La1 Si1 Zn1 (110) (#109) (7.5 Å film) was studied in OFR2, where its work function equals 3.31 eV.